Computed values

rev-vdW-DF2//r²SCAN+rVV10 gives the reaction MoOCl4 → MoCl4* + O* on pristine Rh(111) (slab cell with a surface area of 0.99 nm²) (remark: r2SCAN+rVV10 missed its lab check on barriers; a lower path may exist; its electronic state is in doubt; r2SCAN+rVV10's magnetism here may be an artefact) a transition-state energy relative to the separated reactants of -2.38 eV.